Simulation summary

FrOsF6 (space group R-3m) was studied in r2SCAN, where its mean atomic volume equals 19.6 Å^3/atom.

AlIn4N5 (space group I-4m2) was studied in GFN1-xTB (tight binding), where its mean atomic volume equals 16.2 Å^3/atom.

WMoRu2 (space group P4/mmm) was studied in PET-OMAD-S (machine-learned potential), where its mean atomic volume equals 14.4 Å^3/atom.

CsCuSe2Zn (space group Cmme) was studied in PET-OMat-S (machine-learned potential), where its mean atomic volume equals 28.7 Å^3/atom.